Simulation summary

Task: estimate the r2SCAN on r2SCAN+rVV10 geometries result for a surface O atom (bonded to Si, and to Bi of the adsorbate; 0.4 Å below the adsorbate-free surface's top heavy atom) beside the adsorbed product of the step O-BiCl2* + Sb(SiMe3)3 → O-BiCl(Sb(SiMe3)2)* + SiMe3Cl (earlier: BiCl3 binds at O-H and loses Cl as HCl) on α-cristobalite SiO2(101) with 4.9 Q³ silanols/nm² (at a coverage of 0.61/nm²) (remark: the product may have lower forms).
Answer: ground-state QTAIM charge of O -1.45 e

Task: estimate the DFT-HSE06 result for an O vacancy near the interface of amorphous ZrO2 on amorphous SiO2 (4.7 Å into the amorphous ZrO2 from interface 2, at a site bonded to 2 Zr) (remark: one site in one model; this method missed its lab check).
Answer: isotropic part of the 91Zr hyperfine tensor at the atom with the largest spin, charge state +1 -280.7 MHz

Task: estimate the HSE06 ΔSCF on r2SCAN+rVV10 geometries result for an N atom (bonded to 2 C and Zr) of intact adsorbed ZrCp(NMe2)3 on bare Ge(100), with buckled dimers (p(2×2)) (coverage 0.78 per nm²) (remark: not checked against measurements; less sure, as electrons probably drifted into a level that the hole pulls down).
Answer: N 1s BE shift relative to the average over 3 N atoms with 2 C and one Zr neighbor in free ZrCp(NMe2)3 molecules 1.24 eV

Task: estimate the r2SCAN+rVV10 result for the reaction Al-O + H2 → Al-H + H-O of one molecule with one Al-O bond in HfAl2O5 in non-crystalline form (scission of one typical 1.79 Å bond, first shell of attacked Al: 4 O, of departing O: 1 Al + 2 Hf, O-centered angles involving this bond 120° and 128°) (remark: this method missed its lab check on reaction energies; a learned potential made the glass; other bonds change too; the search is unsure in glasses with a metal; the attacked bond doesn't fully break).
Answer: Gibbs energy of reaction ΔrG (25 °C, all partial pressures 1 bar) 2.52 eV, Gibbs energy of reaction ΔrG (400 °C, all partial pressures 1 bar) 3.02 eV and Gibbs energy of reaction ΔrG (900 °C, all partial pressures 1 bar) 3.70 eV

Task: estimate the DD-PBE0 on HSE06 geometries result for the (Zn_Ga–Li_Zn) defect complex in monoclinic InGaZnO4 (space group #10) (Ga and Zn ordered in rows, charge +1, spin 3/2, about C1 symmetry, nucleus: Ga with 5 O at 1.87 to 2.14 Å, 1.91 Å from the atom with the most spin) (remark: the isotropic part lacks core polarization).
Answer: A_iso(⁶⁹Ga) -27.2 MHz and Ga-69 dipolar hyperfine constant A_dip (A∥ = A_iso + 2A_dip) -0.37 MHz

Task: estimate the HSE06 on r2SCAN geometries result for an In atom (with a share of the trapped electrons; neighbours O at 2.10, 2.21, 2.22 and 2.64 Å; nearest metal Zn at 2.60 Å; 1.75 Å from the defect) at an O vacancy with one H 3.1 Å away (charge -1; as H on metal; the missing O was bonded to 2 Ga and 1 Zn; the metals nearest to the vacant site are In at 1.8 Å, Zn at 2.1 Å, Ga at 2.7 Å, In at 3.0 Å and Ga at 3.1 Å) in amorphous phase of In-Ga-Zn-O with 1:1:2 cation stoichiometry (remark: such values missed their lab check, which had only other elements; a learned potential made the glass; it may ionize in a larger cell; metals trap two of the electrons, and in HSE06 such forms are almost never as stable as charge +1; the sign means little, as η is near 1).
Answer: nuclear quadrupole interaction constant C_Q(¹¹⁵In) -331 MHz and ηQ 0.93

Q: What does rev-vdW-DF2 give for the conversion of adsorbed (CH3)2NNH2 to adsorbed CH3N(CH2)NH2 plus adsorbed hydrogen on Ir(111) covered beforehand by 1.9 hfac per nm² (1.61 nm² cell, hfac: hexafluoroacetylacetonate) (remark: this method missed its lab check on clean surfaces' barriers)?
A: The activation barrier relative to the adsorbed reactant is 0.81 eV.

Q: What does PBEsol on HSE06 geometries give for Mn on Ga's site next to P on N's site in wurtzite GaN (space group P63mc) (charge +1, spin 3/2, about Cs symmetry, nucleus: N with 1 Mn at 1.89 Å and 3 Ga at 1.98 to 1.99 Å, 1.89 Å from the atom with the most spin)?
A: The ¹⁴N isotropic hyperfine coupling constant is -2.22 MHz, the nitrogen-14 anisotropic hyperfine parameter (A∥ − a)/2 is -1.51 MHz, the ¹⁴N quadrupole coupling constant e²qQ/h is 0.69 MHz and the net unpaired spin inside the atomic Voronoi polyhedron is 0.014 electrons.